Computed values

At the WC level, the (010) surface of Ba2LaNbO6 (C2/m) (9.1 Å film) shows an ionisation energy of 4.8 eV.

At the r2SCAN level, GaAlAsSb (11$\bar{2}$0) (P3m1) (8.4 Å thick film) shows an ionisation energy of 5.2 eV.

At the PBEsol level, the (010) surface of Sn2STe (Cm) (6.4 Å film) shows an ionisation energy of 4.3 eV.

According to LDA, chalcopyrite CuGaSe$_2$ (110) (7.9 Å thick film) has an ionisation energy of 5.3 eV.

According to PBEsol, a (11$\bar{2}$0) thin film of ScInN$_2$ (thickness ≈ 8 Å, indexed as {110} in the underlying cubic cell) has an ionisation energy of 4.0 eV.

According to PBE, β-Ga$_2$O$_3$ (100) (11.9 Å thick film) has an ionisation energy of 7.2 eV.

According to PBEsol, GaAlO$_3$ (11$\bar{2}$0) (R3c) (4.9 Å thick film) has an ionisation energy of 6.8 eV.

According to PBEsol, the (110) surface of CaV2O6 (C2/m) (6.9 Å film) has an ionisation energy of 7.4 eV.

Measurements on CsCl (Pm-3m) find an ionisation energy of 7.71 eV (photoelectric threshold). According to r²SCAN+D3(BJ), the (001) surface of rock-salt CsCl (Fm-3m) (3.5 Å film) has an ionisation energy of 5.9 eV.

In the lab, MgO (Fm-3m) shows an ionisation energy of 9.1 eV (UPS). At the r²SCAN+D4 level, zinc blende MgO (110) (8.2 Å thick film) shows an ionisation energy of 5.7 eV.

At the r²SCAN+rVV10 level, the (010) surface of BaAg2SnS4 (I222) (7.1 Å film) shows an ionisation energy of 5.9 eV.

At the HSE06@PBE level, the (11-20) surface of AgInGe2O6 (R-3) (7.8 Å film) shows an ionisation energy of 7.7 eV.